Compound; Space group; Case; Method; Remark; Result
monoclinic Bi3SbO2S4; Cm; -; WC; doubtful; hole mass (harmonic mean over directions) 1.315 m_e
Rb2Zn3O4; C2/c; neutral Rb vacancy, 36-atom cell; GGA-PBEsol; doubtful; "net spin moment of the cell 0.368 μB; largest spin moment on one atom 0.029 μB"
La8Zn; I4/mmm; -; MACE-MPA-0 (machine-learned potential); -; lowest optical phonon at the zone centre (negative if imaginary) 38.83 cm⁻¹
monoclinic Y5CS5(010) surface; C2/m; thickness t = 8.1 Å; PET-OMat-S (machine-learned potential); -; surface energy 0.56 J/m2
GaSe; -; sheet; r²SCAN; -; ionization potential 6.04 eV
21R-carborundum; -; substitutional selenium impurity at the carbon site (Se_C) (site 1 of 7), x_Se = 3.57%; GGA-PBEsol; -; computed gap between filled and empty levels 0.000 eV
rhombohedral VMoMnFeAl(11-20) surface; R3m; thickness t = 4.1 Å; LDA; doubtful: it includes the strain energy of another functional's geometry; surface energy 2.96 J/m2
rhombohedral Mg2Au4CuSn; R-3m; neutral missing gold atom (v_Au) (14-fold site), 32-atom cell, μi = μi(pure element); PET-OMat-S (machine-learned potential); -; formation energy 0.43 eV
rhodium monoarsenide; -; thin (100)-oriented layer, ~11 Å thick, outermost As replaced by Sb; r²SCAN; -; computed band gap 0.00 eV
monoclinic In2Al3P5(100) surface; C2; thickness t = 17.8 Å; HSE06; -; electron affinity 3.31 eV
Ru3Al2B2; Cmmm; (100) surface, 7.6 Å film; GGA-PBEsol; -; work function 4.50 eV
trigonal InAl2As2Sb; P3m1; substitutional zinc impurity at the indium site (Zn_In) (next to 1 As and 3 Sb), substituted fraction x = 1/8; N12; doubtful: it includes the strain energy of another functional's geometry; substitution energy -0.53 eV
Ga7P2As5; I-4m2; neutral As vacancy (site 2 of 3), 28-atom cell, from the pure elements; HSE06; doubtful: it includes the strain energy of another functional's geometry; formation energy 3.34 eV
orthorhombic Pt5PdCo6; Immm; -; GGA-PBEsol; -; volume 12.9 Å³/atom
tetragonal LaFeSn3; I4mm; -; HSE06; doubtful: it includes the strain energy of another functional's geometry; formation energy -0.11 eV/atom
triclinic W2Mo2STe7; P1; neutral hydrogen in an interstitial position (H_i), 24-atom cell, μi = μi(pure element); r²SCAN; doubtful: it includes the strain energy of another functional's geometry; formation energy 0.65 eV
orthorhombic Ga2BiSbO8; Cmmm; neutral gallium-on-bismuth antisite (Ga_Bi), supercell of 48 atoms; LDA; -; "net spin moment of the cell 0.000 μB; largest spin moment on one atom 0.001 μB"
WNi7; P-6m2; Pd substituting for Ni (site 3 of 3), 1 in 21; HSE06; -; density of states within about 0.4 eV of the Fermi level 0.564 states/eV per atom
CdO; Fm-3m; Pd substituting for Cd, 1 in 16; GGA-PBEsol; doubtful: the average over energy may be far from the value at the Fermi level itself, and can even change the other way; density of states within about 0.4 eV of the Fermi level 0.180 states/eV per atom
tetragonal NaAlSe2(110) surface; I-42d; thickness t = 11.7 Å; rev-vdW-DF2; -; electron affinity 3.20 eV
orthorhombic W3GeSi5; Fmm2; neutral germanium-on-tungsten antisite (Ge_W) (next to 3 Ge and 7 Si), supercell of 27 atoms; HSE06; -; density of states within about 0.4 eV of the Fermi level 0.182 states/eV per atom
CaYNi4Si4; Cmmm; Pd substituting for Ni, 1 in 12; r²SCAN+rVV10; -; substitution energy -0.18 eV
tetragonal FeCo14Ge; P4/mmm; neutral oxygen in an interstitial position (O_i), 32-atom cell, μi = μi(pure element); OFR2; doubtful: it includes the strain energy of another functional's geometry; formation energy 0.38 eV
hexagonal MgPt2Ga; P6_3/mmc; -; GGA-PBEsol; -; lowest optical phonon at the zone centre (negative if imaginary) 54.06 cm⁻¹
cubic LiBa4Ta3O12; Im-3m; neutral missing oxygen atom (v_O) (6-fold site), 40-atom cell, μi = μi(pure element); SevenNet-0 (machine-learned potential); -; formation energy 5.67 eV
hexagonal Ti6ZnAs2(10-10) surface; P-62m; thickness t = 17.8 Å; HSE12s; -; work function 3.71 eV
rhombohedral Ru3Te8; R-3; neutral oxygen in an interstitial position (O_i), 33-atom cell, Ru-rich growth conditions; HSE06; doubtful: it includes the strain energy of another functional's geometry; formation energy -0.72 eV
RbKSb2S4; C2; -; r²SCAN+D3(BJ); -; hole mass (harmonic mean over directions) 0.972 m_e
L12 Pt3In; Pm-3m; (111) surface, 4.6 Å film; HSE06; doubtful; density of states within about 0.2 eV of the Fermi level 0.691 states/eV per atom
SnTaNbO6; Cm; (010) surface, 5.8 Å film; r²SCAN; -; surface energy 0.56 J/m2
tetragonal FeBiO4; I4_1md; neutral bismuth-on-iron antisite (Bi_Fe), 36-atom cell, μi = μi(pure element); r²SCAN; doubtful: the cells may be in different spin or electronic states, so their differences needn't come from the stated change; formation energy 1.28 eV
orthorhombic NbW2MoS8; Pmm2; -; rev-vdW-DF2; -; "lattice constant a 3.211 Å; lattice constant b 12.18 Å; lattice constant c 5.564 Å"